Calculated properties

According to r2SCAN+rVV10, CsH in Fd-3m has a net spin moment of 0.0 μB per atom.

According to DFT (r2SCAN), NiCo<sub>2</sub>Mn<sub>3</sub>O<sub>8</sub> in C2/m, no. 12 (remark: the magnetic order is undecided) has a net spin moment of 0.5 μB per atom.

According to DFT (r2SCAN), Th<sub>2</sub>AlSn in Fm-3m, no. 225 has a net spin moment of 0.3 μB per atom.

At the DFT (r2SCAN) level, Sr3N2Te in P4/mmm shows a net spin moment of 0.0 μB per atom.

At the DFT (r2SCAN) level, Mn<sub>2</sub>FeIr<sub>5</sub> in P4/mmm, no. 123 shows a net spin moment of 0.0 μB per atom.

At the DFT (r2SCAN) level, HfFe<sub>3</sub>B<sub>2</sub> in P6/mmm, no. 191 shows a net spin moment of 0.0 μB per atom.

According to r2SCAN+rVV10, Tl2PS3 in P-1 has a net spin moment of 0.0 μB per atom.

At the DFT (PBE) level, TiH2(BH4) in Pban shows a net spin moment of 0.0 μB per atom.

According to DFT (r2SCAN), Mo<sub>2</sub>Co<sub>3</sub>Si Laves phase (remark: the magnetic order is undecided) has a net spin moment of 0.1 μB per atom.

According to r2SCANh, B<sub>5</sub>C<sub>2</sub>N<sub>5</sub> in Amm2, no. 38 has a net spin moment of 0.0 μB per atom.

At the HSEsol level, RbAuBrCl2 in I4/mmm shows a net spin moment of 0.0 μB per atom.

At the DFT (r2SCAN) level, LiGd2Al in Fm-3m shows a net spin moment of 0.0 μB per atom.

According to DFT (r2SCAN), TlAgO2 in R-3m has a net spin moment of 0.0 μB per atom.

At the DFT (r2SCAN) level, NiMn2S3 in P63/mcm shows a net spin moment of 0.0 μB per atom.

According to DFT (r2SCAN), KTaS3 in Cmc21 has a net spin moment of 0.0 μB per atom.

According to DFT (PBE), Hf<sub>4</sub>Ir<sub>7</sub>Si<sub>6</sub> in Im-3m, no. 229 has a net spin moment of 0.0 μB per atom.

At the DFT (r2SCAN) level, NaReN<sub>2</sub> in P6<sub>3</sub>/mmc, no. 194 shows a net spin moment of 0.0 μB per atom.

At the HSEsol level, Cs2LuBr5 in Pnma shows a net spin moment of 0.0 μB per atom.

At the hybrid DFT (HSE06) level, ice XI (H<sub>2</sub>O) shows a net spin moment of 0.0 μB per atom.

According to DFT (PBE), Cs<sub>2</sub>Au<sub>4</sub>Si in F-43m, no. 216 has a net spin moment of 0.0 μB per atom.

According to r2SCAN+rVV10, Hf<sub>3</sub>As<sub>6</sub>O<sub>19</sub>F<sub>4</sub> in P1, no. 1 has a net spin moment of 0.0 μB per atom.

According to optB86b-vdW, NbSeS in P6<sub>3</sub>mc, no. 186 has a net spin moment of 0.0 μB per atom.

According to r2SCAN+rVV10, RbMgI<sub>3</sub> in Pnma, no. 62 has a net spin moment of 0.0 μB per atom.

At the DFT (r2SCAN) level, cubic Ba<sub>3</sub>AsI<sub>3</sub> shows a net spin moment of 0.0 μB per atom.